DFT results

At the rVV10 level, InGa5Te3Se3 (Cm) (+2% uniaxial deformation along [010], cell otherwise fixed) shows a strain energy per atom of 2.481 meV atom⁻¹ and an applied uniaxial stress (σ > 0 for tension) of 1.323 GPa.

At the SOGGA11-X level, CdGaAsS (R3m) shows a calculated direct gap Eg,dir of 3.068 eV.